Simulation summary

tetragonal CeKTe4 (#125)
functional: r2SCAN+rVV10 shifted to the HSE06 gap
refractive index at 589 nm (across c): 3.37
refractive index at 589 nm (along c): 2.52

monoclinic Cl6CsMgPd (#5)
functional: r2SCAN+rVV10 shifted to the HSE06 gap
refractive index at 589 nm (at 17° from a): 1.84
refractive index at 589 nm (at 19° from c): 1.88
refractive index at 589 nm (along b): 1.91

monoclinic N6Zn (#5)
functional: r2SCAN shifted to the HSE06 gap
refractive index at 589 nm (along a): 1.57
refractive index at 589 nm (along b): 1.82
refractive index at 589 nm (perpendicular to the ab plane): 2.26

tetragonal BO2Tl (#76)
functional: r2SCAN shifted to the HSE06 gap
refractive index at 589 nm (across c): 2.01
refractive index at 589 nm (along c): 2.09

La2O2(O2) (C2/m)
functional: r2SCAN shifted to the HSE06 gap
refractive index at 589 nm (at 40° from c): 1.95
refractive index at 589 nm (at 44° from a): 2.01
refractive index at 589 nm (along b): 2.05

orthorhombic BrCaCs2I3 (#71)
functional: r2SCAN+rVV10 shifted to the HSE06 gap
refractive index at 589 nm (along a): 1.79
refractive index at 589 nm (along b): 1.82
refractive index at 589 nm (along c): 1.82

tetragonal AlBa2MoO6 (#139)
functional: r2SCAN+U shifted to the HSE06 gap
refractive index at 589 nm (across c): 2.30
refractive index at 589 nm (along c): 2.43

ZrF4 (P-1)
functional: r2SCAN shifted to the HSE06 gap
refractive index at 589 nm (at 59° from c): 1.58
refractive index at 589 nm (at 36° from a): 1.61
refractive index at 589 nm (at 44° from b): 1.63